Simulation summary

compound; symmetry; case; theory; remark; result
hydroxylated wurtzite ZnO(0001) with a bridging OH density of 5.6 × 10¹⁴ cm⁻²; -; intact adsorbed trisilylamine, coverage 0.92 per nm²; r²SCAN on r²SCAN+rVV10 geometries; "the slab has an unscreened polarization field; at best metastable, as a reacted form is lower; a bond of the surface opens"; adsorption-induced vacuum level shift ΔE_vac (relative to the surface without adsorbate) 1.45 eV
uncoated hexagonal La2O3 (0001); -; ordered monolayer of the amine C4H11N (R-NH2 → RNH2*, R = butyl), 2.99 molecules per nm², 2 per cell; rev-vdW-DF2; "this kind of calculation missed its lab check; such changes were mostly too negative"; work function change upon coating (vacuum level shift, no band bending) -1.18 eV
(2×1) Ge(100) with H on every dimer atom, one each, after 6.3 nm⁻² of the H is displaced by F; -; removal of one surface atom as GeF2(g), 1.28 nm² cell; rev-vdW-DF2//r²SCAN+rVV10; "not checked against measurements; an upper bound"; removal energy at the easiest site found, with any ligands taken from the surface 1.84 eV
the gas-phase insertion BCl3 + SiHCl → BCl2SiHCl2; -; -; collision theory for hard spheres 5 Å across; "not checked against measurements; no saddle was found, and the real rate may be far lower; may be far slower at low pressure"; "log10 rate constant (upper bound, cm3 molecule-1 s-1, 100 °C, high-P limit) -9.5; log10 rate constant (upper bound, cm3 molecule-1 s-1, 200 °C, high-P limit) -9.4; log10 rate constant (upper bound, cm3 molecule-1 s-1, 300 °C, high-P limit) -9.4; log10 rate constant (upper bound, cm3 molecule-1 s-1, 400 °C, high-P limit) -9.3"
zinc-blende GaAs; F-43m; Au on Ga's site, neutral, 2 unpaired electrons, 1e20 defects/cm³; r²SCAN + T-matrix and Boltzmann transport; "this method missed its lab check; leaves out scattering by the defect's spin or reorientation; rough, as its electronic state depends on the k-points; sensitive to a small gap between the defect's levels"; "average phonon-defect relaxation rate 1/τ at 0.5 THz, mass mismatch only 0.040 ns⁻¹; average phonon-defect relaxation rate 1/τ at 1 THz, mass mismatch only 1.1 ns⁻¹; average phonon-defect relaxation rate 1/τ at 1.5 THz, mass mismatch only 24 ns⁻¹; average phonon-defect relaxation rate 1/τ at 2 THz, mass mismatch only 63 ns⁻¹; average phonon-defect relaxation rate 1/τ at 3 THz, mass mismatch only 25 ns⁻¹; average phonon-defect relaxation rate 1/τ at 4 THz, mass mismatch only 9.1 ns⁻¹"
Si(100)-2×1 with the dangling bond of every dimer atom saturated by one F; -; "etch step (*Si)2SiF2 + Br2(g) → (*Si)SiBrF2 + *SiBr (Br2 breaking the Si-Si back bond; once the site has reacted with 1 F2), 1.18 nm² cell"; r²SCAN+rVV10; not checked against measurements; "energy change on adsorption of the intact reactant (negative if bound) -0.27 eV; E_rxn (product minus isolated reactants) -1.43 eV; reaction energy from separated reactants to product at the most favorable site found -1.58 eV"
wurtzite GaN; P63mc; Cd on Ga's site next to Mn on Ga's site, in its lowest form at each charge; DD-r²SCAN; not checked against measurements; "P_min (q = 0), lowest principal value of the elastic dipole tensor Pij (P > 0 for expansion) 7.1 eV; intermediate eigenvalue of the elastic dipole tensor in charge state 0 (positive for lattice expansion) 8.6 eV; largest principal value of the elastic dipole tensor in charge state 0 (positive for lattice expansion) 14.3 eV"
titanium aluminum nitride TiAlN2; I4_1/amd; interstitial Ir (Ir_i) diffusion, an ordered alloy; PBEsol on r²SCAN geometries; not checked against measurements; "migration barrier Em (∥ [100]) 2.00 eV; 3D migration barrier 2.12 eV; solution energy at the highest saddle point, relative to bulk Ir 11.39 eV"
InN (000-1) face covered with adsorbed hydrogen; -; reaction H* + H* → H2(g) (recombinative desorption) at two neighbouring top atoms (N-H and N-H), H on three top atoms in four, 1.30 nm² cell; transition-state theory on rev-vdW-DF2//r²SCAN+rVV10; "r2SCAN+rVV10 missed its lab check on barriers; a spin crossing wasn't calculated"; "log10 k (k in s⁻¹) at 400 °C -19.5; log10 k (k in s⁻¹) at 550 °C -13.2; log10 k (k in s⁻¹) at 700 °C -8.9"
2H-tungsten diselenide; -; defect pair of a substitutional N impurity at the Se site and a substitutional Re impurity at the W site, 2H polytype, at the measured lattice, charge 0, Cs symmetry; DFT-HSE06; -; average N–W bond length over 2 bonds to the defect N 2.002 Å
rutile titanium dioxide; -; substitutional Ni impurity at the Ti site, charge +1, spin 1/2, about C1 symmetry, nucleus: O with 1 Ni at 1.85 Å and 2 Ti at 2.19 to 2.24 Å, with the most spin; r²SCAN on HSE06 geometries; "this charge is never the stable one; the ground state is unsure"; "¹⁷O quadrupolar coupling constant CQ -9.08 MHz; ∫(ρ↑ − ρ↓) dV over the atom's Voronoi cell 0.775 electrons"
single interstitial Mo atom in a-GeSe; -; charge +2, Fermi level at mid-gap, mean over cells' lowest sites; PBEsol on r²SCAN geometries; "not checked against measurements; a learned potential made the glass"; "heat of solution relative to bulk Mo 0.35 eV; insertion energy relative to an isolated Mo atom -6.77 eV"
prereaction complex for the ligand exchange TaH2F3(g) + BH3(g) → TaH3F2(g) + BH2F(g); -; singlet; ωB97X-D3(BJ); -; "H-B Mayer bond order (extra bond between the reactants) 0.64; net Hirshfeld charge on the first reactant moiety 0.08 e"
dissociation of adsorbed ZrHCl3 into ZrCl3* and H* on Al-terminated ZrAl3(110) (D0₂₃ structure); -; -; harmonic transition-state theory on rev-vdW-DF2; this method missed its lab check on barriers; "log10(k1/s⁻¹), forward step, T = 200 °C 6.4; log10(k1/s⁻¹), forward step, T = 300 °C 7.7; log10(k1/s⁻¹), forward step, T = 400 °C 8.6; common logarithm of the rate constant of the back reaction in s⁻¹ per site, at 300 °C and unit coverages 11.6"
a shorted capacitor of polar (Pca21) Hf0.5Zr0.5O2 (001) between Ti-ended TiN(111) electrodes; -; 8 cation planes thick, ordered alloy, rock-salt TiN strained to fit the film, abrupt single-domain model, polarization counted from cubic fluorite, with 1/6 O added for each outermost cation at its top interface, at the top electrode; spin-polarized r²SCAN+rVV10 on geometries relaxed without spin; "the same calculation in r2SCAN+rVV10 missed its lab check; sensitive to spin; includes any change in the interface's bonding"; change in electron Schottky barrier height on polarization reversal (P away from minus toward the electrode) 0.09 eV
zirconium dioxide; P4_2/nmc; mode I cleavage on (001), tetragonal structure, cut between atomic planes 0.56 Å apart, with O outermost on both sides; DFT-r2SCAN; -; "rigid decohesion energy at an opening of 0.15 Å 0.124 J m-2; rigid decohesion energy at an opening of 0.3 Å 0.415 J m-2; rigid decohesion energy at an opening of 0.45 Å 0.773 J m-2; rigid decohesion energy at an opening of 0.6 Å 1.138 J m-2; rigid decohesion energy at an opening of 0.8 Å 1.580 J m-2; rigid decohesion energy at an opening of 1.05 Å 2.022 J m-2"
free-standing SnO2(110) thin film (rutile, P42/mnm, 6 cation layers); -; 2×1 cell, bare, doped with 1 Zn for Sn and 1 O vacancy per 43 Å² cell, dopants in the outermost cation layer; LDA on r²SCAN+rVV10 geometries; the same calculation in r2SCAN+rVV10 missed its lab check; segregation energy from the film center, negative if favorable -1.668 eV per Zn
Sn-substituted Pca2₁ HfO2, 6.25% of cation sites; -; (001) film at -2% biaxial strain, one quasi-random Hf30Sn2O64 cell, uniform polarization reversal with the polar and spacer layers swapping roles; DFT-PBEsol; "the same calculation in r2SCAN+rVV10 missed its lab check; real films switch at far lower fields"; "intrinsic Ec from the steepest slope of the path (forward) 19.5 MV/cm; ideal coercive field from the steepest point of the switching energy profile, backward 19.5 MV/cm"
amorphous indium gallium oxide with an atomic In:Ga ratio of 1:1; -; "H atom (neighbours Ga at 1.54 Å (which has 3 O); nearest O at 2.45 and 2.68 Å) at interstitial H (charge -1; as H on metal; nearest metals Ga at 1.5 Å, Ga at 2.6 Å, Ga at 2.9 Å, In at 2.9 Å and Ga at 3.0 Å)"; LAK on r²SCAN geometries; "such values missed their lab check, which had only other elements; a learned potential made the glass; usually not the lowest form at this charge; includes a lasting rearrangement of the glass"; "C_Q(²H) 0.084 MHz; EFG asymmetry parameter η 0.05"
amorphous HfO2 with 6.7 OH per nm²; -; "I atom (in I3Si; bonded to Si; one of 3 alike) of reacted SiI4 (split into I3Si (on O) and I (on Hf)), coverage 0.84 per nm²"; r²SCAN ΔSCF on r²SCAN+rVV10 geometries; "not checked against measurements; one small patch, and a learned potential made the glass; other products may be lower"; "I 3d5/2 BE shift (reference: I attached to Si in SiI4 vapor) -1.74 eV; initial-state term of ΔEB(I 3d5/2) relative to I attached to Si in SiI4 gas -0.72 eV; I 3d5/2 BE shift due to final-state effects, referenced to I bound to Si in SiI4 vapor -1.02 eV"
gaseous NbPhF4; -; name: tetrafluoro(phenyl)niobium; binary-encounter-Bethe (BEB) theory on Hartree-Fock orbitals with an ωB97M-V threshold; not checked against measurements; "70 eV total electron ionisation (EI) cross-section 17.6 Å²; 100 eV total electron ionisation (EI) cross-section 18.1 Å²; 200 eV total electron ionisation (EI) cross-section 15.5 Å²; 500 eV total electron ionisation (EI) cross-section 9.72 Å²; 1000 eV total electron ionisation (EI) cross-section 6.07 Å²"
V_O–H complex near the Ge(001)/GeO2 interface; -; 0.4 Å into the amorphous GeO2 from interface 1; DFT-HSE06; "one site in one model; the passivant doesn't stay bonded at the defect"; "total spin magnetization in charge state 0 1 μ_B; nearest-neighbour distance of the H atom (H–O), q = 0 0.979 Å; atomic charge of H in the intrinsic atomic orbital basis, charge state 0 0.38 e; peak single-atom spin from Hirshfeld population analysis, on Ge, in the 0 charge state 0.45 μ_B"
bixbyite indium(III) oxide; -; substitutional N impurity at the O site, charge +2, spin 1/2, about C1 symmetry, nucleus: O with 1 N at 1.39 Å and 2 In at 2.21 to 2.48 Å, 1.39 Å from the atom with the most spin; r²SCAN on HSE06 geometries; -; "¹⁷O quadrupolar coupling constant CQ -10.8 MHz; ∫(ρ↑ − ρ↓) dV over the atom's Voronoi cell 0.249 electrons"
(101) surface of α-cristobalite SiO2 with 4.9 Q³ silanols/nm²; -; band of the antisymmetric deformation of CH3 bonded to N (8 modes per cell) at the reacting site after the step O-SiMe3* + SiH(NMe2)3 → O-SiH(NMe2)2* + SiMe3(NMe2) (earlier: SiMe3(NMe2) binds at O-H and loses NMe2 as HNMe2), 1.6 nm² cell; DFT-PBEsol; "not checked against measurements; the product may have lower forms; rough, from few k-points"; IIR per cell (in-plane, x + y) 100 km/mol